We ran PET-OMat-S (machine-learned potential) on Pt10PbGeP2 (space group I4/mmm) (remark: doubtful: the cell and its end members may not have kept one structure) and found that its ΔE$_{mix}$ vs. P4/mmm Pt$_5$PbP and P4/mmm Pt$_5$GeP is 10.85 meV per atom.